hcp Ho by HSE06+D3 (remark: 4f moments left out) → μ$_{spin}$(Ho) 0.37 Bohr magnetons; vs experiment: ordered moment 9.5 μB (hexagonal, for Ho, neutron diffraction)